First-principles data

Q: What does r²SCAN give for RuPt (P-6m2) (-1.5% biaxial strain in the (11-20) plane)?
A: The a-axis lattice constant is 2.736 Å, the lattice parameter c is 4.339 Å, the calculated density is 17.20 g/cm³, the mean nearest-neighbour distance is 2.689 Å, the shortest Pt nearest-neighbour distance is 2.689 Å and the longest Pt–X distance (X = first-shell neighbor) is 2.804 Å.

Q: What does GGA-PBEsol give for KNaNiF4 (I4mm)?
A: The a-axis lattice constant is 3.942 Å, the lattice parameter c is 12.37 Å, the calculated density is 3.400 g/cm³ and the mean nearest-neighbour distance is 2.102 Å.

Q: What does GGA-PBEsol give for NdRh3C (#221)?
A: The a-axis lattice constant is 4.171 Å, the calculated density is 10.64 g/cm³, the mean nearest-neighbour distance is 2.258 Å, the shortest Nd nearest-neighbour distance is 2.949 Å and the longest Nd–X distance (X = first-shell neighbor) is 2.949 Å.

Task: estimate the r²SCAN result for TaNbRu2 (#99).
Answer: a-axis lattice constant 3.052 Å, lattice parameter c 27.28 Å, calculated density 12.44 g/cm³, mean nearest-neighbour distance 2.694 Å, shortest Ru nearest-neighbour distance 2.633 Å and longest Ru–X distance (X = first-shell neighbor) 3.298 Å